Computed values

Q: What does r²SCAN+rVV10 give for wz-Zn0.67Mg0.33O with Si and compensating vacancies on 4.17% and 4.17% of the cation lattice sites, respectively (stress-free, one quasi-random Zn28Mg16Si2O48 cell)?
A: The effective coordination number of Zn is 3.9, the mean bond length around Zn is 1.967 Å, the effective coordination number of Mg is 4.0, the mean bond length around Mg is 1.960 Å, the effective coordination number of Si is 3.9 and the mean bond length around Si is 1.651 Å.

Q: What does r2SCAN meta-GGA give for the recoil ejection of HfF3 from the surface of rearranged form of fluorinated monoclinic HfO2(-111), with F, then modified (O replaced by 2 F: 0.8 per nm²) (kick along the outward normal to the group HfF3 as a whole, which has 3 Hf-F bonds to the surface and whose Hf lies 1.07 Å below the highest atom, 1.31 nm² cell at 0 K)?
A: The pre-kick mean Hf-F bond length to the surface is 2.20 Å, the mean internal Hf-F bond length of the group before the kick is 1.88 Å, the summed Bader atomic charges of the moiety before the momentum kick is 0.76 e, the Bader partial charge on the recoil hafnium atom before it is kicked is 2.75 e and the average Bader charge on the bonded F neighbours prior to recoil is -0.74 e.

Task: estimate the PBEsol (partly with r²SCAN force constants) + T-matrix and Boltzmann transport result for substitutional B on the P site (BP) in cubic AlP (neutral, 2 unpaired electrons, 1e20 defects/cm³) (remark: the same calculation in r2SCAN missed its lab check; leaves out scattering by the defect's spin or reorientation; rough, as its electronic state depends on the k-points).
Answer: mean inverse phonon lifetime at 1 THz from defect-induced force-constant changes alone 1.3 ns⁻¹, mean inverse phonon lifetime at 1.5 THz from defect-induced force-constant changes alone 13 ns⁻¹, mean inverse phonon lifetime at 2 THz from defect-induced force-constant changes alone 100 ns⁻¹, mean inverse phonon lifetime at 3 THz from defect-induced force-constant changes alone 99 ns⁻¹, mean inverse phonon lifetime at 4 THz from defect-induced force-constant changes alone 78 ns⁻¹ and mean inverse phonon lifetime at 6 THz from defect-induced force-constant changes alone 70 ns⁻¹

Task: estimate the r²SCAN+rVV10//rev-vdW-DF2 result for the decomposition of surface-bound CH2C(O)CHC(CH2)O to surface-bound CH2C(O)CHC(CH)O and hydrogen adatom on Ir(100) (remark: the same calculation in rev-vdW-DF2 missed its lab check).
Answer: transition-state energy relative to the adsorbed reactant 0.63 eV

Q: What does HSE06 + one-dimensional multiphonon theory give for As on the Ga site (AsGa) in CuAu-I ordered In0.5Ga0.5As (net spin 0 μB at charge +2 and 1 μB at charge +1) (remark: such values missed their lab check badly, and real capture can be far faster)?
A: The hole capture cross section by direct multiphonon emission at 150 K for the defect in charge state +1 is 2e-18 cm², the hole capture cross section by direct multiphonon emission at 450 K for the defect in charge state +1 is 4.6e-18 cm², the direct multiphonon rate coefficient for hole capture at T = 300 K into the defect with initial charge q = +1 is 6.7e-11 cm³/s and the apparent activation energy Eσ for hole capture at charge +1, from the cross-section near 300 K is 0.02 eV.

Task: estimate the r²SCAN-D4//ωB97X-D3(BJ) result for gaseous MnCp(C2Me2)(CO)⁺ (doublet, cation of: (2-butyne)(carbonyl)(cyclopentadienyl)manganese) (remark: a ground state's spin is unsure).
Answer: electronic energy of the sextet relative to the doublet 0.98 eV and electronic spin-state splitting E_quartet − E_doublet 0.44 eV

Q: What does r2SCAN meta-GGA give for a Zn atom (bonded to 4 O; to 5 O without the defect; 2.30 Å from the defect) at an O vacancy holding two H (charge +2; as one H on metal and a hydroxyl; the missing O was bonded to 1 Ga and 3 Zn; nearest metals Ga at 1.7 Å, Zn at 2.1 Å, Zn at 2.1 Å, Zn at 2.3 Å and Zn at 3.4 Å) in amorphous gallium zinc oxide with an atomic Ga:Zn ratio of 1:5 (remark: such values missed their lab check; a learned potential made the glass; the sign means little, as η is near 1)?
A: The C_Q(⁶⁷Zn) is 21.6 MHz and the EFG asymmetry parameter η is 0.98.

Q: What does rev-vdW-DF2 on r²SCAN+rVV10 geometries give for one H2 molecule in La2Si2O7 in non-crystalline form (at one cell's lowest site, centred 2.39 Å from the nearest atom of the undisturbed glass, closest contact H to O 2.21 Å) (remark: not checked against measurements; a learned potential made the glass)?
A: The solution energy E_sol (gas-phase reference, negative = bound) is 0.15 eV.